Calculated properties

short-circuited Rh(111)/wurtzite ZnO(0001)/Rh(111) capacitor, 8 cation planes thick, fcc Rh strained to fit the film, abrupt single-domain model, at the interface that the polarization points away from / r²SCAN+rVV10 (remark: not checked against measurements) / interfacial O–Rh contact density (O in the film, Rh in the electrode): 11.1 per nm² / shortest contact distance between film O and electrode Rh atoms: 2.15 Å / mean interfacial bond length between film O and electrode Rh: 2.16 Å / interfacial Zn–Rh contact density (Zn in the film, Rh in the electrode): 22.2 per nm² / shortest contact distance between film Zn and electrode Rh atoms: 2.67 Å / mean interfacial bond length between film Zn and electrode Rh: 3.06 Å
ferroelectric Pca2_1 ZrO₂(001) film sandwiched between Rh(111) electrodes under short-circuit conditions, 8 cation planes thick, fcc Rh strained to fit the film, abrupt single-domain model, polarization counted from cubic fluorite, at the interface that the polarization points toward / r²SCAN+rVV10 (remark: not checked against measurements) / interfacial O–Rh contact density (O in the film, Rh in the electrode): 7.5 per nm² / shortest contact distance between film O and electrode Rh atoms: 2.13 Å / mean interfacial bond length between film O and electrode Rh: 2.18 Å / interfacial Zr–Rh contact density (Zr in the film, Rh in the electrode): 32.5 per nm² / shortest contact distance between film Zr and electrode Rh atoms: 2.63 Å / mean interfacial bond length between film Zr and electrode Rh: 3.16 Å